DFT results

| crystal | symmetry | system | functional | remark | result |
|---|---|---|---|---|---|
| α-cristobalite SiO2(101) with an F coverage of 4.9 nm⁻² | - | etch step (*O)SiF3 + F(g) → *O• + SiF4(g) (F• breaking the last Si-O back bond, from the Si side; once the site has reacted with 2 HF), 1.63 nm² slab cell | transition-state theory on HSE06-D3(BJ)//r²SCAN+rVV10 | this method missed its lab check on barriers; a barrierless path may exist; semilocal DFT tends to lower or remove radicals' barriers | log10 of the reaction rate per free site (s⁻¹) from the gas at 1 Torr and 25 °C -2.1; log10 of the reaction rate per free site (s⁻¹) from the gas at 1 Torr and 250 °C 0.5; log10 of the reaction rate per free site (s⁻¹) from the gas at 1 Torr and 600 °C 2.0 |
| polar orthorhombic HfO2 | Pca2_1 | complex of F at the O position and C at the O position, charge +2, spin 1/2, on the O site with 3 Hf at a mean 2.10 Å and the O site with 3 Hf at a mean 2.10 Å, about C1 symmetry, nucleus: C with 1 O at 1.43 Å and 4 Hf at 2.17 to 2.85 Å, part of the defect and with the most spin | r²SCAN on HSE06 geometries | the electron may be partly the host's own; in a test radical the isotropic part was over 25% off the all-electron value | isotropic HFCC for ¹³C 91.1 MHz; ¹³C anisotropic hyperfine parameter b (A∥ = a + 2b) 59.8 MHz |